formula & symmetry & case & method & κ$_{L}$ along a in a single 100 nm grain [W/(m K)] & intragrain lattice thermal conductivity along b for a grain size of 100 nm [W/(m K)] & lattice contribution to the thermal conductivity along c within one grain of size 100 nm [W/(m K)] \\
\hline
alpha-NaAlO$_{2}$ & - & calculated at 600 K & DFT (r2SCAN) & 11 & 11 & 4.5 \\
Ba$_{2}$CaCu$_{3}$F$_{14}$ & C2/c & calculated at 300 K & DFT (r2SCAN) & 0.93 & 1.4 & 1.1 \\